DFT results

K2NiF4-type barium orthostannate
functional: HSE06+BSE
real part of the complex refractive index at 589 nm with excitonic effects: 2.133

Sm2Rh6BC (space group Fm-3m)
functional: mBEEF
remark: doubtful: the cell isn't fully relaxed
DOS within ~0.4 eV of E<sub>F</sub>: 1.192 states/eV per atom
spin polarization near E<sub>F</sub>: 72.47 %
max. atomic spin moment m<sub>s</sub>: 5.302 μB

Ga2AlN2P (space group P3m1), +2% biaxial strain in the (11-20) plane, other dimensions held
functional: r2SCAN
mean NN distance: 2.040 Å
shortest Ga–X distance (X in the first shell): 1.981 Å
distance from Ga to its farthest first-shell neighbor: 2.065 Å

ScIrNiIn (space group F-43m)
functional: HSE06
DOS within ~0.2 eV of E<sub>F</sub>: 0.466 states/eV per atom
⟨v<sub>F</sub>⟩: 6.143 10⁵ m/s
stiffness matrix element C11: 134.9 GPa
stiffness matrix element C12: 169.1 GPa
stiffness matrix element C44: 86.45 GPa

Sc2HfZrTi4Sb4 (space group Amm2)
functional: HSE06
formation enthalpy: -0.8 eV atom⁻¹

Ba2AuAs (space group R-3m), on the lattice of Ba2AuP
functional: DD-RSH-CAM
computed smallest direct gap: 0.991 eV

cubic RhNaO<sub>2</sub> (space group Fd-3m)
functional: PBEsol
remark: without LO-TO splitting
ω<sub>max</sub>(Γ): 523 cm⁻¹

trigonal Zn<sub>2</sub>BeCdS<sub>4</sub> (space group P3m1), sheared by +6.75% between the [1-100] and [0001] axes
functional: r2SCAN
ε<sub>s</sub>: 9

ZrAuCuAl (space group F-43m)
functional: MACE-MPA-0 (machine-learned potential)
lowest zone-centre optic mode frequency (negative when imaginary): 96.55 cm⁻¹

monoclinic MoPAs (space group C2/m)
functional: HSE06
cell volume per atom: 15 Å3/atom

tetragonal Ga<sub>2</sub>NbTi (space group P4/mmm)
functional: PET-OMAD-S (machine-learned potential)
lowest zone-centre optic mode frequency (negative when imaginary): 155.1 cm⁻¹

NiCu2 (space group P-3m1)
functional: optB88-vdW
cell volume per atom: 11 Å3/atom

trigonal Zn<sub>2</sub>Ni<sub>2</sub>NbTi (space group P-3m1), under uniaxial strain of +2% in the [1-100] direction, other dimensions fixed
functional: PET-OMat-S (machine-learned potential)
remark: without LO-TO splitting
ω<sub>max</sub>(Γ): 309 cm⁻¹

orthorhombic LiRbBr<sub>2</sub> (space group Immm), at a pressure of 1.5 GPa
functional: PBEsol
remark: without LO-TO splitting
ω<sub>max</sub>(Γ): 401 cm⁻¹

monoclinic ordered CuInSe0.5S0.5Te (space group C2)
functional: r2SCAN+D3(BJ)-ATM
remark: doubtful: the gap is so narrow that the bands may be inverted
hole eff. mass (directional harmonic avg.): 0.334 m_e

tetragonal HfBa<sub>2</sub>Se<sub>4</sub> (space group I4/mmm)
functional: PBEsol
remark: without LO-TO splitting
ω<sub>max</sub>(Γ): 243 cm⁻¹

Au2POF5 (space group Imm2), on the lattice of Ag2POF5
functional: PBEsol
mean NN distance: 1.740 Å

tetragonal SnZr<sub>2</sub> (space group I4/mcm)
functional: MACE-MPA-0 (machine-learned potential)
lowest zone-centre optic mode frequency (negative when imaginary): 37.24 cm⁻¹

tetragonal Zn<sub>3</sub>Rh<sub>2</sub>Ni (space group P4/mmm)
functional: SevenNet-0 (machine-learned potential)
lowest zone-centre optic mode frequency (negative when imaginary): 99.27 cm⁻¹

beta-tin, (100) in-plane biaxial strain of -1.2%
functional: HSE06
DOS within ~0.2 eV of E<sub>F</sub>: 0.401 states/eV per atom
⟨v<sub>F</sub>⟩: 14.78 10⁵ m/s

orthorhombic AlGa<sub>3</sub>InP<sub>5</sub> (space group Imm2)
functional: PBEsol
remark: doubtful
ε<sub>s</sub>: 13

tetragonal LiCsSe (space group P4/nmm)
functional: LDA
formation enthalpy: -1.3 eV atom⁻¹

rhombohedral AuK<sub>2</sub>Cs<sub>3</sub>Sb<sub>2</sub> (space group R-3m)
functional: PBEsol
remark: without LO-TO splitting
ω<sub>max</sub>(Γ): 164 cm⁻¹

tetragonal AgZn<sub>3</sub>Ca<sub>6</sub>Ba<sub>2</sub> (space group I4mm)
functional: r2SCAN
DOS within ~0.4 eV of E<sub>F</sub>: 0.823 states/eV per atom
max. Γ phonon freq. (computed cell): 183.1 cm⁻¹
alloy formation enthalpy from the P4mm parent compounds BaCa<sub>3</sub>Zn<sub>2</sub> and BaCa<sub>3</sub>Ag<sub>2</sub>: 1.082 meV per atom